DFT-r2SCAN predicts that an I interstitial defect (Iᵢ) in W (wolfram) [Im-3m] (minimum-energy I site, 9 W in the coordination shell, with W dislodged from host lattice sites) has a minimum I-W distance of 2.33 angstrom and an off-centre distance of iodine from the closest ideal tungsten site (vacated) of 1.19 angstrom.